DFT results

HSE06 on r²SCAN geometries gives a Zn atom (bonded to 4 O; 3.56 Å from the defect) at an O vacancy (charge 0; the missing O was bonded to 2 In and 2 Zn; nearest metals Zn at 1.7 Å, In at 1.9 Å, In at 2.3 Å, Zn at 2.3 Å and Zn at 2.9 Å) in amorphous In-Zn oxide (In:Zn = 1:5) (remark: such values missed their lab check; a learned potential made the glass; it may ionize in a larger cell) a quadrupole coupling C_Q of ⁶⁷Zn of 19.0 MHz.

r²SCAN predicts that a Zn atom (bonded to 4 O; 2.98 Å from the defect) at an O vacancy (charge +2; the missing O was bonded to 2 Ga and 1 Zn; nearest metals Ga at 2.1 Å, Zn at 2.6 Å, Zn at 3.0 Å, Ga at 3.3 Å and Zn at 3.4 Å) in amorphous Ga-Zn oxide (Ga:Zn = 1:5) (remark: such values missed their lab check; a learned potential made the glass; the sign means little, as η is near 1) has a quadrupole coupling C_Q of ⁶⁷Zn of 8.1 MHz and a field-gradient asymmetry η of 0.90.

LAK on r²SCAN geometries gives a Zn atom (bonded to 5 O; 3.59 Å from the defect) at an O vacancy with one H 4.2 Å away (charge -1; as H on metal; the missing O was bonded to 2 In and 2 Zn; the metals nearest to the vacant site are In at 1.6 Å, Zn at 2.0 Å, Zn at 2.5 Å, In at 3.1 Å and Zn at 3.3 Å) in indium zinc oxide (amorphous, 1 In per 2 Zn) (remark: such values missed their lab check; a learned potential made the glass; it may ionize in a larger cell; metals trap two of the electrons, and in HSE06 such forms are almost never as stable as charge +1) a quadrupole coupling C_Q of ⁶⁷Zn of -17.1 MHz.